Formula, Space group, Case, Theory, Atomic volume [Å³/atom]
K2TaNbO6, R3m, -3% biaxial strain in the (11-20) plane, SevenNet-l3i5 (machine-learned potential), 12.9
Pb3Ba, "R-3m, no. 166", -, DFT (PBEsol), 32.7
GeSb2SeTe3, "Cm, no. 8", (010) plane strained biaxially by -1%, rev-vdW-DF2, 29.5
Cd2AsCl, "R3m, no. 160", (0001) plane strained biaxially by -1.2%, DFT (PBEsol), 28.4